DFT results

formula  case  theory  remark  result
N in place of one Ir atom 2.2 Å below the stepped Ir(211) surface  N relaxes off the site  BEEF-vdW on rescaled rev-vdW-DF2 geometries  the same calculation in rev-vdW-DF2 missed its lab check on pure metals; metastable, as the impurity lies over 1 eV lower away from the site  substitution energy (N taken from gaseous NH3 minus 3/2 H2, Ir returned to solid Ir) 3.89 eV; segregation energy (from the like site 4.6 Å deep, negative if this site is favored) -0.65 eV
C in place of one Si atom 4.9 Å below the Ni/Si-terminated NiSi(111) surface  axes b < a < c  BEEF-vdW on rescaled rev-vdW-DF2 geometries  the same calculation in rev-vdW-DF2 missed its lab check on pure metals  substitution energy (C taken from gaseous CH4 minus 2 H2, Si returned to solid Si) 4.40 eV
Si-terminated TaSi2(10-12) with one Si atom in the surface plane replaced by Ru  Ru relaxes off the site  rev-vdW-DF2  this method missed its lab check on pure metals  substitution energy (Ru taken from solid Ru, Si returned to solid Si) 1.89 eV; segregation energy (from the like site 4.2 Å deep, negative if this site is favored) 0.23 eV
Zn replacing one Rh atom at a depth of 0.8 Å in Si-terminated RhSi(011) (MnP structure)  axes b < a < c  r²SCAN+rVV10 on rescaled rev-vdW-DF2 geometries  the same calculation in rev-vdW-DF2 missed its lab check on pure metals  substitution energy (Zn taken from solid Zn, Rh returned to solid Rh) 1.46 eV; segregation energy (from the like site 3.3 Å deep, negative if this site is favored) -0.47 eV
substitutional Ti on one Si site 4.4 Å below the Si-terminated C54-TiSi2(111) surface  axes a < b < c  BEEF-vdW on rescaled rev-vdW-DF2 geometries  the same calculation in rev-vdW-DF2 missed its lab check on pure metals; the clean surface is partly reconstructed  substitution energy (Ti taken from solid Ti, Si returned to solid Si) 0.80 eV
Br in place of one Ru atom 4.2 Å below the Ru/Si-terminated CsCl-type RuSi(110) surface  -  rev-vdW-DF2  this method missed its lab check on pure metals  substitution energy (Br taken from gaseous HBr minus ½ H2, Ru returned to solid Ru) 6.49 eV
Sb in place of one Si atom 4.5 Å below the Si-terminated IrSi(011) surface  axes b < a < c  RPBE on rescaled rev-vdW-DF2 geometries  the same calculation in rev-vdW-DF2 missed its lab check on pure metals; a whole plane shifted sideways, so it may depend on the slab's size  substitution energy (Sb taken from gaseous SbH3 minus 3/2 H2, Si returned to solid Si) 0.41 eV
Hf_Ni in NiSi2(111) (Si-terminated, site depth 0.7 Å)  -  BEEF-vdW on rescaled rev-vdW-DF2 geometries  the same calculation in rev-vdW-DF2 missed its lab check on pure metals  substitution energy (Hf taken from solid Hf, Ni returned to ferromagnetic solid Ni) 1.24 eV
N in place of one Rh atom 2.2 Å below the Rh(111) surface  N relaxes off the site  BEEF-vdW on rescaled rev-vdW-DF2 geometries  the same calculation in rev-vdW-DF2 missed its lab check on pure metals  substitution energy (N taken from gaseous NH3 minus 3/2 H2, Rh returned to solid Rh) 3.07 eV; segregation energy (from the like site 4.3 Å deep, negative if this site is favored) -0.67 eV
single Ta_Mo defect on a site 0.7 Å under the stepped (321) surface of Mo  -  RPBE on rescaled rev-vdW-DF2 geometries  the same calculation in rev-vdW-DF2 missed its lab check on pure metals  substitution energy (Ta taken from solid Ta, Mo returned to solid Mo) -0.44 eV; segregation energy (from the like site 4.0 Å deep, negative if this site is favored) 0.05 eV
one bromine atom incorporated on the cobalt sublattice of CoAl at 0.2 Å below the Al/Co-terminated (110) face  Br relaxes off the site  BEEF-vdW on rescaled rev-vdW-DF2 geometries  the same calculation in rev-vdW-DF2 missed its lab check on pure metals  substitution energy (Br taken from gaseous HBr minus ½ H2, Co returned to ferromagnetic solid Co) -1.03 eV; segregation energy (from the like site 4.1 Å deep, negative if this site is favored) -6.88 eV
Si-terminated NbSi2(10-12) with one Si atom in the surface plane replaced by P  -  RPBE on rescaled rev-vdW-DF2 geometries  the same calculation in rev-vdW-DF2 missed its lab check on pure metals  substitution energy (P taken from gaseous PH3 minus 3/2 H2, Si returned to solid Si) -0.77 eV; segregation energy (from the like site 4.1 Å deep, negative if this site is favored) -0.75 eV
Si in place of one Mo atom 4.6 Å below the Mo/Si-terminated tetragonal MoSi2(110) surface  -  r²SCAN+rVV10 on rescaled rev-vdW-DF2 geometries  the same calculation in rev-vdW-DF2 missed its lab check on pure metals  substitution energy (Si taken from solid Si, Mo returned to solid Mo) 5.05 eV
substitutional N at a top-layer Al site of the Al/Sc-terminated Al3Sc(111) surface  N relaxes off the site  BEEF-vdW on rescaled rev-vdW-DF2 geometries  the same calculation in rev-vdW-DF2 missed its lab check on pure metals  substitution energy (N taken from gaseous NH3 minus 3/2 H2, Al returned to solid Al) 0.52 eV; segregation energy (from the like site 4.9 Å deep, negative if this site is favored) -0.63 eV
single O_Ru defect on a site 2.3 Å under the stepped (10-15) surface of Ru  O relaxes off the site  rev-vdW-DF2  this method missed its lab check on pure metals; metastable, as the impurity lies over 1 eV lower away from the site  substitution energy (O taken from gaseous H2O minus H2, Ru returned to solid Ru) 3.26 eV; segregation energy (from the like site 3.9 Å deep, negative if this site is favored) -0.35 eV
O in place of one Al atom in the top plane of the Al-terminated θ-CuAl2(001) surface  O relaxes off the site  RPBE on rescaled rev-vdW-DF2 geometries  the same calculation in rev-vdW-DF2 missed its lab check on pure metals; metastable, as the impurity lies lower away from the site  substitution energy (O taken from gaseous H2O minus H2, Al returned to solid Al) -0.39 eV; segregation energy (from the like site 4.7 Å deep, negative if this site is favored) -0.28 eV
Rh on Ni's site in amorphous Ni50Ta50  mean over sites  PBEsol on r²SCAN geometries  not checked against measurements; a learned potential made the glass; only 2 sites gave a value  substitution energy (against bulk Rh and bulk Ni) -0.22 eV
Mo on Ta's site in amorphous Ta4N5  mean over sites  r²SCAN  not checked against measurements; a learned potential made the glass  substitution energy (against bulk Mo and bulk Ta) 1.32 eV
Si-terminated ZrSi2(021) with one Si atom in the surface plane replaced by B  axes c < a < b  rev-vdW-DF2  this method missed its lab check on pure metals  substitution energy (B taken from gaseous BH3 minus 3/2 H2, Si returned to solid Si) 0.18 eV; segregation energy (from the like site 5.6 Å deep, negative if this site is favored) 0.64 eV
Ta_Cu substitutional defect in amorphous Cu50Ta50  mean over sites  RPBE on r²SCAN geometries  not checked against measurements; a learned potential made the glass; only 2 sites gave a value  substitution energy (against bulk Ta and bulk Cu) 0.58 eV
one Hf-for-Si substitution 2.5 Å deep in tetragonal WSi2(112) with Si termination  -  r²SCAN+rVV10 on rescaled rev-vdW-DF2 geometries  the same calculation in rev-vdW-DF2 missed its lab check on pure metals  substitution energy (Hf taken from solid Hf, Si returned to solid Si) 1.00 eV; segregation energy (from the like site 4.4 Å deep, negative if this site is favored) -0.28 eV
Al/Ru-terminated RuAl(110) with one Al atom 4.2 Å below the surface replaced by Ti  -  BEEF-vdW on rescaled rev-vdW-DF2 geometries  the same calculation in rev-vdW-DF2 missed its lab check on pure metals  substitution energy (Ti taken from solid Ti, Al returned to solid Al) -0.54 eV
As in place of one Rh atom 2.3 Å below the Al/Rh-terminated RhAl(110) surface  -  r²SCAN+rVV10 on rescaled rev-vdW-DF2 geometries  the same calculation in rev-vdW-DF2 missed its lab check on pure metals; metastable, as a structure with a displaced host atom lies lower  substitution energy (As taken from gaseous AsH3 minus 3/2 H2, Rh returned to solid Rh) 2.75 eV; segregation energy (from the like site 4.3 Å deep, negative if this site is favored) -0.88 eV
Pt in place of one Ni atom 1.4 Å below the Al-terminated NiAl(100) surface  -  rev-vdW-DF2  this method missed its lab check on pure metals; the clean slab may be magnetic  substitution energy (Pt taken from solid Pt, Ni returned to ferromagnetic solid Ni) -0.61 eV
Ag_Si in δ-Ni2Si(100) (Ni termination, depth 3.1 Å)  axes b < a < c  RPBE on rescaled rev-vdW-DF2 geometries  the same calculation in rev-vdW-DF2 missed its lab check on pure metals; the clean slab may be magnetic  substitution energy (Ag taken from solid Ag, Si returned to solid Si) 2.74 eV
one C atom replacing one Si atom 6.1 Å under the Si-terminated (111) face of CoSi2  -  r²SCAN+rVV10 on rescaled rev-vdW-DF2 geometries  the same calculation in rev-vdW-DF2 missed its lab check on pure metals; the thin clean slab is slightly more stable with its upper planes slid; a whole plane shifted sideways, so it may depend on the slab's size  substitution energy (C taken from gaseous CH4 minus 2 H2, Si returned to solid Si) 4.51 eV
Ge_Ta substitutional defect in amorphous Ta4N5  mean over sites  PBEsol on r²SCAN geometries  not checked against measurements; a learned potential made the glass  substitution energy (against bulk Ge and bulk Ta) 2.73 eV
Sn in place of one Pt atom in the top plane of the Pt(111) surface  -  BEEF-vdW on rescaled rev-vdW-DF2 geometries  the same calculation in rev-vdW-DF2 missed its lab check on pure metals  substitution energy (Sn taken from solid α-Sn, Pt returned to solid Pt) -2.05 eV; segregation energy (from the like site 4.6 Å deep, negative if this site is favored) -0.68 eV
Cu(110) with one Cu atom 1.2 Å below the surface replaced by Ag  -  rev-vdW-DF2  this method missed its lab check on pure metals  substitution energy (Ag taken from solid Ag, Cu returned to solid Cu) 0.25 eV; segregation energy (from the like site 3.7 Å deep, negative if this site is favored) -0.17 eV
W(100) with one W atom 4.6 Å below the surface replaced by Sb  -  rev-vdW-DF2  this method missed its lab check on pure metals  substitution energy (Sb taken from gaseous SbH3 minus 3/2 H2, W returned to solid W) 1.07 eV
Pd(111) with one Pd atom 4.5 Å below the surface replaced by Pt  -  r²SCAN+rVV10 on rescaled rev-vdW-DF2 geometries  the same calculation in rev-vdW-DF2 missed its lab check on pure metals  substitution energy (Pt taken from solid Pt, Pd returned to solid Pd) -0.11 eV
one Ti atom replacing one Al atom 1.1 Å under the Al-terminated (110) face of Al3Ti  -  r²SCAN+rVV10 on rescaled rev-vdW-DF2 geometries  the same calculation in rev-vdW-DF2 missed its lab check on pure metals  substitution energy (Ti taken from solid Ti, Al returned to solid Al) 0.34 eV; segregation energy (from the like site 4.0 Å deep, negative if this site is favored) 0.02 eV